First-principles data

formula; symmetry; case; experiment; theory; remark; result
TlSe-type InGaSe2; I4/mcm; (100) surface, 4.1 Å film; -; DFT (r2SCAN); -; electron affinity 5.32 eV
tetragonal Ni5GeS2; I4/mmm; -; -; rVV10; -; "density of states within about 0.2 eV of the Fermi level 0.687 states/eV per atom; shear modulus (Hill average) 35.06 GPa; Young's modulus (Hill average) 89.08 GPa; elastic constant C11 164.4 GPa; elastic constant C12 47.16 GPa; elastic constant C13 34.04 GPa"
trigonal Mo2STe3; P3m1; neutral Te vacancy (V_Te) (site 2 of 3), 24-atom supercell, elemental reference states; -; rev-vdW-DF2; -; formation energy 2.47 eV
chalcopyrite AgAlSe2; -; Ti substituting for Al (Ti_Al), 1 in every 10 substituted; -; DD-r2SCANH; -; "computed gap between filled and empty levels 2.371 eV; net spin moment of the cell 1 μB; largest spin moment on one atom 0.922 μB"
Nb2Rh2InSb; I-42d; -; -; rVV10; doubtful: it includes the strain energy of another functional's geometry; formation energy -0.31 eV/atom
4H-GaSe; -; -; GaSe (phase not stated): formation enthalpy -161.2 kJ/mol; PBEsol+D3(BJ); -; formation energy -0.52 eV/atom
YNb2B6; -; (10-10)-oriented slab, thickness ≈ 14 Å, indexed as {11-20} in the underlying hexagonal cell, Ta substituted for the outermost Nb; -; DFT (PBEsol); -; "mean distance to the nearest neighbour 2.004 Å; height between the outermost atoms 12.60 Å; distance from a replaced site to the nearest atom of the rest of the film 2.437 Å"
trigonal W3VS7Te; P3m1; Sb substituting for W (Sb_W) (site 1 of 3), 1 in every 12 substituted; -; r2SCAN+D3(BJ); -; "density of states within about 0.4 eV of the Fermi level 0.181 states/eV per atom; spin polarisation near the Fermi level -15.86 %; net spin moment of the cell 4.469 μB; largest spin moment on one atom 1.041 μB"